Computed values

Task: estimate the DFT-r2SCAN result for Ag2SiF6 (space group C2/m).
Answer: volume 13.0 Å³ per atom

Task: estimate the DFT-r2SCAN result for the (321) surface of CoRu3Si4 (space group No. 229).
Answer: surface formation energy 1.57 J m-2

Q: What does r²SCAN+rVV10 give for the neutral Va(Nb) defect in NbNi2Pd (space group No. 139) (Nb-rich)?
A: The E_f is 2.76 eV.

Q: What does DFT-r2SCAN give for Cd15ZnSe16S16 (space group R3)?
A: The volume is 22.8 Å³ per atom.

Task: estimate the DFT-r2SCAN result for CoAlO3 (space group No. 161).
Answer: heat of formation -2.31 eV/atom

Task: estimate the r²SCAN+rVV10 result for CsTa3Te3 (space group No. 176).
Answer: highest magnetic moment on any atom 0.38 μB, magnetisation μ0M 0.00 T, magnitude of the spin polarization at the Fermi level 0.00 % and E(lowest non-FM order) − E(FM) -26 meV per magnetic atom

Task: estimate the DFT-r2SCAN result for Rb3Ti8N12 (space group P-3m1).
Answer: shear modulus G 37 GPa and elastic modulus (E) 101 GPa

Task: estimate the DFT-r2SCAN result for La4O4TeSe (space group P-3m1).
Answer: bulk modulus K 91 GPa

Q: What does DFT-r2SCAN give for YWN3 (space group No. 206)?
A: The heat of formation is -1.17 eV/atom.

Q: What does r²SCAN+rVV10 give for Li8Ba3Ca3Si4N12 (space group P2)?
A: The crystallographic density Dx is 3.96 g cm⁻³, the E_hull (compound itself excluded from the hull) is 25 meV atom⁻¹ and the cohesive energy Ec is 4.54 eV/atom.

Task: estimate the r²SCAN+rVV10 result for CaSnF6 (space group No. 163).
Answer: crystallographic density Dx 3.84 g cm⁻³, E_hull (compound itself excluded from the hull) -69 meV atom⁻¹ and cohesive energy Ec 4.69 eV/atom

Q: What does DFT-r2SCAN give for NiRh3Pt2 (space group No. 123) (remark: the magnetic order is undecided)?
A: The highest magnetic moment on any atom is 0.99 μB, the magnetisation μ0M is 0.25 T, the magnitude of the spin polarization at the Fermi level is 14 % and the E(lowest non-FM order) − E(FM) is 3 meV per magnetic atom.

Q: What does DFT-HSE06 give for RbSmS2 (space group No. 166) (remark: 4f levels left out)?
A: The computed energy gap is 3.18 eV.

Task: estimate the r²SCAN+rVV10 result for AgInS2 (space group No. 115).
Answer: net magnetic moment μ 0.00 μB/atom

Q: What does DFT-r2SCAN give for NbPt3 (space group I4/mmm)?
A: The crystallographic density Dx is 18.01 g cm⁻³, the E_hull (compound itself excluded from the hull) is 15 meV atom⁻¹, the cohesive energy Ec is 6.58 eV/atom and the D(EF) is 0.49 per eV per atom.

Task: estimate the DFT-r2SCAN result for MgPd2Pb (space group No. 225).
Answer: computed energy gap 0.00 eV